{"formula": "wurtzite InN", "sg": "P63mc", "case": "Hf on In's site, charge +1", "xc": "DFT-r2SCAN", "Hf off-site displacement Δr [Å]": 0.01}
{"formula": "polar orthorhombic hafnium(IV) oxide", "sg": "Pca21", "case": "lanthanum-fluorine pair (La_Hf–F_O), charge -1, spin 1/2, on the O site with 3 Hf at a mean 2.10 Å, about C1 symmetry, nucleus: O with 4 Hf at 2.12 to 2.22 Å, 2.12 Å from the atom with the most spin", "xc": "DFT-HSE06", "remark": "this charge is never the stable one; the electron may be partly the host's own", "¹⁷O HFC principal value A_ii (lowest in magnitude) [MHz]": -2.91, "intermediate-magnitude principal value of the ¹⁷O hyperfine tensor [MHz]": -3.73, "¹⁷O principal hyperfine coupling constant (largest in magnitude) [MHz]": -25.5, "core-polarization contribution to the ¹⁷O isotropic hyperfine coupling constant [MHz]": 4.70}
{"formula": "diamond-cubic germanium", "sg": "Fd-3m", "case": "sulfur–vacancy pair (V_Ge–S_Ge), at the measured lattice, charge +1, spin 1/2, about Cs symmetry, nucleus: Ge with 4 Ge at 2.44 to 2.48 Å, 2.48 Å from the atom with the most spin, mean of 2 alike", "xc": "DFT-HSE06", "remark": "probably depends on the cell's size; sensitive to the k-mesh", "integrated spin magnetization in the atom's Voronoi volume [electrons]": 0.047, "s-orbital spin population in the atom's PAW sphere [electrons]": 0.002, "p contribution to the site's PAW-sphere spin magnetisation [electrons]": 0.020, "d-projected spin magnetization within the atom's PAW sphere [electrons]": 0.003}
{"formula": "H-terminated Si(100)-(2×1) with one H per dimer atom", "case": "reaction Si-H* + Ni(acac)2 → Si-Ni(acac)* + Hacac (ligand exchange on a hydrogen-ended surface), in-plane supercell area 1.18 nm²", "xc": "RPBE//r²SCAN+rVV10", "remark": "not checked against measurements", "overall energy barrier including desorption (largest rise from any state to a later one) [eV]": 1.88}
{"formula": "alpha-cristobalite SiO2 (101) surface carrying 4.9 × 10¹⁴ single silanols/cm²", "case": "band of the Si-O stretch of O bonded to B and Si (mixed with the B-O stretch of OH bonded to B and Hf; one mode per cell) at the reacting site after the step B-O-H* + HfCl4 → B-O-HfCl3* + HCl (earlier: BCl3 binds at O-H and loses Cl as HCl, then H2O replaces the grafted group's Cl with OH, releasing HCl (twice)), 1.6 nm² per periodic cell", "xc": "rev-vdW-DF2", "remark": "not checked against measurements; the product may have lower forms", "infrared intensity I_⊥ (per cell, field perpendicular to the surface plane) [km/mol]": 0.0}
{"formula": "wurtzite AlN", "sg": "P63mc", "case": "Be on Al's site next to Zn on Al's site, charge +1, spin 3/2, about Cs symmetry, nucleus: N with 1 Be at 1.77 Å, 2 Al at 1.92 Å and 1 Zn at 2.17 Å, 3.11 Å from the atom with the most spin", "xc": "DD-PBE0 on HSE06 geometries", "remark": "a lower, rearranged state exists; a state with opposed spins is lower; the ground state is unsure", "a_iso(¹⁴N) [MHz]": 5.38, "¹⁴N anisotropic hyperfine constant b (A∥ = a + 2b) [MHz]": 9.69, "¹⁴N quadrupole coupling constant e²qQ/h [MHz]": 5.65, "integrated spin magnetization in the atom's Voronoi volume [electrons]": 0.646}
{"formula": "amorphous Al2O3 film on amorphous SiO2", "case": "O vacancy (charge +2; 5.2 Å into the amorphous Al2O3 from the interface; nearest its centre are O at 1.8 Å, Al at 2.0 Å and O at 2.1 Å) in a stack", "xc": "PBEsol on HSE06 geometries", "remark": "atoms' shifts narrowly missed their lab check; one small model of the interface; includes a wider rearrangement of the stack", "initial-state O 1s binding energy shift due to the defect, for a single atom 1.8 Å from the defect centre [eV]": 1.08, "initial-state Al 2p binding energy shift due to the defect, for a single atom 2.0 Å from the defect centre [eV]": 1.32, "initial-state O 1s binding energy shift due to the defect, for a single atom 2.1 Å from the defect centre [eV]": 1.05, "initial-state Al 2p binding energy shift due to the defect, for a single atom 2.1 Å from the defect centre [eV]": 0.79, "initial-state Al 2p binding energy shift due to the defect, for a single atom 2.6 Å from the defect centre [eV]": 0.40, "defect-induced O 1s core-level binding energy shift (initial-state approximation, single atom at 2.6 Å from the defect centre, lower-valued of 2 groups there) [eV]": 0.43}
{"formula": "4H-carborundum", "case": "vacancy-phosphorus pair (V_Si–P_Si), Si h site and Si k site, spin polarization 2 μB at q=+1, 3 μB at q=0, metastable atomic arrangement at q=+1", "xc": "HISS", "remark": "the same atoms are lower as another defect; may be a broken-symmetry spin state; the spin is unsure; this method missed its lab check", "(0/+1) donor level above the valence band [eV]": 1.19, "donor ionization energy (0/+1) [eV]": 2.49}
{"formula": "W(110), with half a layer of O in threefold hollows (2×1)", "case": "band of the W-O stretch of O bonded to Hf and three W (the 3rd highest in wavenumber of 3 such; one mode per cell) at the reacting site after the step HfCl4 → HfCl3* + Cl*, 1.1 nm² cell", "xc": "DFT-PBEsol", "remark": "such values missed their lab check in r2SCAN+rVV10; the product may have lower forms", "harmonic frequency [cm⁻¹]": 317}
{"formula": "Pb2ZrTiO6", "sg": "R3m", "case": "Ir on Ti's site", "xc": "DFT-HSE06", "zero-phonon line for electron capture in charge state 0 [eV]": 2.17, "lattice relaxation energy for electron capture by the 0 charge state [eV]": 0.75, "avg. phonon energy (e⁻ capture at q = 0) [meV]": 77, "classical barrier for electron capture by multiphonon emission at a center of charge 0 [eV]": 0.67, "luminescence peak if a centre of charge 0 captures an electron radiatively [eV]": 1.42, "photoluminescence linewidth at 300 K for recombination of a conduction-band electron with the defect in charge state 0 [eV]": 0.60}
{"formula": "a-InGaZnO (In:Ga:Zn = 3:1:1)", "case": "In atom (bonded to 5 O at 2.01 to 2.20 Å), no defects, quench #5", "xc": "DFT-r2SCAN", "remark": "such values missed their lab check, which had only other elements; a learned potential made the glass", "indium-115 quadrupolar coupling C_Q [MHz]": -201, "quadrupolar asymmetry": 0.86}
{"formula": "(111)-oriented TiN with one NH on every N site of the next growth layer", "case": "surface N atom (bonded to 3 Ti, and to Zr of the adsorbate; level with the adsorbate-free surface's top heavy atom) beside the adsorbed product of the step N-H* + Zr(NMe2)4 → N-Zr(NMe2)3* + HNMe2, surface coverage 1.08 nm⁻²", "xc": "r²SCAN on r²SCAN+rVV10 geometries", "remark": "an idealized termination; the product may have lower forms", "N Bader charge (ground state) [e]": -1.56, "Bader charge on N in the core-hole state, including the charge of the hole [e]": -1.36}
{"formula": "interstitial O near the SiO2/Si0.75Ge0.25(110) interface, with Si0.75Ge0.25 strained to match Si", "case": "0.6 Å into the Si0.75Ge0.25 from interface 1, bonded to 2 Si at charge 0", "xc": "HISS", "remark": "one site in one model; shallow levels aren't counted", "charge state stable throughout the band gap of Si0.75Ge0.25 [e]": 0.00}
{"formula": "α-Al2O3", "sg": "R-3c", "case": "La on Al's site next to Si on Al's site, charge 0, spin 1/2, about C1 symmetry, nucleus: O with 1 Si at 1.69 Å and 3 Al at 1.89 to 2.10 Å, 1.69 Å from the atom with the most spin", "xc": "r²SCAN on HSE06 geometries", "remark": "this charge is never the stable one", "integrated spin magnetization in the atom's Voronoi volume [electrons]": 0.030}
{"formula": "amorphous indium-gallium oxide (1:5 In:Ga)", "case": "O atom (neighbours Ga at 1.85 Å (which has 4 O), Ga at 1.90 Å (5 O), In at 2.10 Å (6 O); 2.37 Å from the defect) at an O vacancy (charge +2; the missing O was bonded to 1 In and 2 Ga; nearest metals In at 2.3 Å, Ga at 2.5 Å, Ga at 2.9 Å, Ga at 3.1 Å and Ga at 3.3 Å), broadened by 1 eV, energy scale aligned to the experimental peak of ZnO", "xc": "LAK with a full core hole on r²SCAN geometries", "remark": "such values missed their lab check; a learned potential made the glass; includes a lasting rearrangement of the glass", "O K-edge XAS peak position (5th of 5 peaks) [eV]": 543.2}
{"formula": "Mg3CdTe4", "sg": "P-43m", "case": "Li on Cd's site, an ordered alloy, in the growth that favours it most, with chemical potentials relative to the elements of -1.72 eV for Li and -0.94 eV for Cd", "xc": "r²SCAN+rVV10 with HSE06 band edges", "remark": "not checked against measurements", "E_form at the VBM (q = +1) [eV]": 1.27, "E_form at the VBM (q = -1) [eV]": 1.65, "defect formation energy E^f for a mid-gap Fermi level [eV]": 0.27}
{"formula": "wurtzite gallium mononitride", "sg": "P63mc", "case": "manganese-lithium pair (Mn_Ga–Li_Ga), charge 0, spin 1, about Cs symmetry, nucleus: N with 1 Mn at 1.71 Å, 2 Ga at 2.00 Å and 1 Li at 2.27 Å, 1.71 Å from the atom with the most spin", "xc": "DD-PBE0 on HSE06 geometries", "a_iso(¹⁴N) [MHz]": -2.68, "¹⁴N anisotropic hyperfine constant b (A∥ = a + 2b) [MHz]": -1.98, "¹⁴N quadrupole coupling constant e²qQ/h [MHz]": 1.04, "integrated spin magnetization in the atom's Voronoi volume [electrons]": -0.035}
{"formula": "monoclinic zirconium(IV) oxide", "sg": "P21/c", "case": "niobium-magnesium pair (Nb_Zr–Mg_Zr), charge -2, spin 1/2, about C1 symmetry, nucleus: Nb with 7 O at 1.99 to 2.28 Å, part of the defect and with the most spin", "xc": "DFT-HSE06", "integrated spin magnetization in the atom's Voronoi volume [electrons]": 0.758, "s-orbital spin population in the atom's PAW sphere [electrons]": 0.006, "p contribution to the site's PAW-sphere spin magnetisation [electrons]": 0.006, "d-projected spin magnetization within the atom's PAW sphere [electrons]": 0.741}
{"formula": "amorphous In-Zn oxide (In:Zn = 2:1)", "case": "O atom (neighbours Zn at 1.90 Å (which has 4 O), Zn at 1.93 Å (4 O), Zn at 1.97 Å (3 O), Zn at 1.98 Å (4 O); 2.95 Å from the defect) at interstitial H (charge -1; as H on metal; nearest metals Zn at 1.6 Å, Zn at 1.8 Å, Zn at 2.9 Å, In at 2.9 Å and In at 3.1 Å)", "xc": "HSE06 ΔSCF on r²SCAN geometries", "remark": "not checked against measurements; a learned potential made the glass; usually not the lowest form at this charge; without the cell's charged background, about 0.2 eV higher per unit of positive charge", "E_B(O 1s) − ⟨E_B(O 1s, defect-free film)⟩ [eV]": 0.36}
{"formula": "SiH3N(CH3)2 on Co/Si-terminated CoSi(100) with preadsorbed acac (2.6 nm⁻²)", "case": "1.56 nm² cell, acac: acetylacetonate", "xc": "RPBE//rev-vdW-DF2", "remark": "the same calculation in rev-vdW-DF2 missed its lab check on clean surfaces; it may split as it lands", "chemisorption or physisorption energy (negative if bound) [eV]": 0.18}
{"formula": "Pt(111): NHNH* → 2 NH*", "xc": "rev-vdW-DF2", "remark": "this method missed its lab check", "forward activation barrier from the adsorbed reactant [eV]": 1.41, "E_TS relative to the gas-phase reactant [eV]": -0.21}
{"formula": "Mo3Si", "sg": "Pm-3n", "case": "Fe migration by the interstitial mechanism", "xc": "RPBE on r²SCAN geometries", "transition-state iron magnetic moment [Bohr magnetons]": 0}
{"formula": "rutile-type TiO2 with 4 substitutional Sb and 1 vacancy, both on the Ti sublattice, per 16 formula units", "case": "lowest-energy configuration found, relaxed to zero stress, space group C2/m", "xc": "r²SCAN+rVV10", "remark": "not checked against measurements; the rutile cell can't hold a distortion that may lower it", "effective coordination number (ECoN) of Ti": 5.6, "maximum deviation of titanium from its ideal crystallographic position [Å]": 0.14, "maximum deviation of oxygen from its ideal crystallographic position [Å]": 0.11}
{"formula": "distorted cubic TaN(100) without adsorbates", "case": "C atom (bonded to 2 H and 2 C; 3.0 Å above the adsorbate-free surface's top heavy atom) of intact adsorbed BuSH, surface coverage 0.65 nm⁻²", "xc": "r²SCAN on r²SCAN+rVV10 geometries", "remark": "the thin slab distorts; the surface is metastable, as it has a lower form; the hole is probably overscreened in this small cell", "Bader charge on C in the core-hole state, including the charge of the hole [e]": -1.08, "adsorbate Bader electron gain in the core-hole state (overstates charge transfer)": 0.44}
{"formula": "CH3NC(CH3)NCH2* + O* -> CH3NC(CH3)NCH* + OH* on Cu (111)", "xc": "harmonic transition-state theory on RPBE//rev-vdW-DF2", "log10(k_f/s⁻¹) at 200 °C, per site at unit coverages": 6.6, "log10(k_f/s⁻¹) at 300 °C, per site at unit coverages": 7.8, "log10(k_f/s⁻¹) at 400 °C, per site at unit coverages": 8.7, "log10 k_b (s⁻¹ per site, unit coverages) at 300 °C": 7.0}
{"formula": "β-Si3N4(0001) with 6.0 NH2 and 6.0 NH per nm², after adding 5.3 HCl per nm²", "case": "one impact of a neutral 25 eV Ar atom, incident along the normal, aimed at a point 0.1 Å from the highest Si atom, on a line that passes 1.22 Å from H 4.1 Å above the top and 0.33 Å from H 3.1 Å above the top, slab at 0 K", "xc": "r²SCAN molecular dynamics", "remark": "the total energy wasn't well conserved; one trajectory, not a mean", "maximum recoil energy E_r,max of Si slab atoms [eV]": 0.38, "maximum recoil energy E_r,max of N slab atoms [eV]": 10.29, "maximum recoil energy E_r,max of H slab atoms [eV]": 2.24, "maximum recoil energy E_r,max of Cl slab atoms [eV]": 3.49}
{"formula": "CH3CHI adsorbed on O-precovered Ru(0001) with 9.8 O atoms per nm²", "case": "slab cell with a surface area of 1.02 nm²", "xc": "r²SCAN+rVV10//rev-vdW-DF2", "remark": "the same calculation in rev-vdW-DF2 missed its lab check on clean surfaces", "energy of formation from CH4(g), HI(g) and H2(g) [eV]": 0.61, "weakening of adsorption relative to the clean surface (positive if weaker) [eV]": -1.32}
{"formula": "elementary step CH3CH2I* → CH2CH2I* + H* on CH2CHCH2-covered Rh(111) with 3.0 preadsorbed CH2CHCH2 per nm²", "case": "slab cell with a surface area of 1.01 nm²", "xc": "RPBE//rev-vdW-DF2", "remark": "any barrier to entering the layer is left out", "E_TS relative to the gas-phase reactant [eV]": 1.96}
{"formula": "a-InGaZnO (In:Ga:Zn = 2:1:2)", "case": "H atom (neighbours In at 1.87 Å (which has 5 O), Zn at 1.93 Å (4 O); nearest O at 2.58 and 2.66 Å) at an O vacancy holding one H (charge -1; as H on metal; the missing O was bonded to 1 In, 1 Ga and 1 Zn; nearest metals Ga at 1.8 Å, Zn at 1.9 Å, Zn at 2.5 Å, In at 2.7 Å and Ga at 3.6 Å)", "xc": "LAK on r²SCAN geometries", "remark": "such values missed their lab check, which had only other elements; a learned potential made the glass; it may ionize in a larger cell; metals trap two of the electrons, and in HSE06 such forms are almost never as stable as charge +1", "²H C_Q [MHz]": 0.035, "quadrupolar asymmetry": 0.72}
{"formula": "individual Sc atom on a free-standing 1H-WSe2 membrane with a defect cut from its upper face by removing one W and three Se atoms bonded to it", "xc": "r²SCAN+rVV10", "remark": "this method missed its lab check", "E_bind at the most favourable binding site, free-atom reference, positive when bound [eV]": 6.37, "saddle-point energy for permeation relative to the free atom [eV]": -5.96, "energy change on moving one Sc atom from the bulk to its most stable site [eV]": -2.18, "relative energy of the pass-through transition state (zero: Sc atom in its bulk) [eV]": -1.76, "energy change from an adatom on the pristine sheet to the most stable site [eV]": -4.80, "saddle-point energy for permeation through the sheet, relative to an adatom on the pristine sheet [eV]": -4.38}
{"formula": "polar orthorhombic (Pca21) ZrO2 with In on 6.25% of the cation sites and compensating vacancies on 1.56% of the O sites", "case": "on a (001) polar-phase template at 0% epitaxial strain, in its own energetically favored orientation, one Zr30In2O63 quasirandom configuration", "xc": "r²SCAN+rVV10", "average volume per cation [Å^3]": 34.05, "average biaxial film stress σ_f (compressive negative) [GPa]": 0.0}
{"formula": "a shorted capacitor of polar (Pca21) Hf0.5Zr0.5O2 (001) between Ti-ended TiN(111) electrodes", "case": "8 cation planes thick, ordered alloy, rock-salt TiN strained to fit the film, abrupt single-domain model, polarization counted from cubic fluorite, polarized from bottom to top, with one added O atom between cation planes 4 and 5 from the bottom, one per 79 Å², neutral cell, planes counted from the interface that the polarization points away from", "xc": "r²SCAN+rVV10", "remark": "not checked against measurements; the added atom left the layer that it was put in; the film became distorted at an interface", "defect-induced band-edge shift in cation plane 1 (referenced to E_F) [eV]": 0.00, "defect-induced band-edge shift in cation plane 2 (referenced to E_F) [eV]": 0.03, "defect-induced band-edge shift in cation plane 3 (referenced to E_F) [eV]": 0.05, "defect-induced band-edge shift in cation plane 4 (referenced to E_F) [eV]": 0.06, "defect-induced band-edge shift in cation plane 5 (referenced to E_F) [eV]": 0.05, "defect-induced band-edge shift in cation plane 6 (referenced to E_F) [eV]": -0.02}